{"formula": "Fe3Rh4Ge", "sg": "P4/mmm", "case": "at 8 GPa", "xc": "r²SCAN", "net magnetic moment [μB/atom]": 1.6}
{"formula": "Cr3 Ir2 Ni1 Zr6", "sg": "Cmmm, No. 65", "xc": "r²SCAN+rVV10", "net magnetic moment [μB/atom]": 0.3}